Mn₂Al₃ intermetallic (P4₁32, cubic), Al and Mn on each other's sites, charge: 0 by r²SCAN → energy to exchange two nearby atoms 0.30 eV